At the PBEsol level, orthorhombic silica (C222₁) shows a formation enthalpy of -2.85 eV per atom. As measured, SiO2 (quartz, P3121) has a formation enthalpy of -209.9 kcal/mol (298 K).

At the GAM level, monoclinic PbSnSSe (P2/m) (-0.5% strain applied along the [100] axis) shows a min. optical phonon freq. at Γ (imag. as negative) of -101.4 1/cm.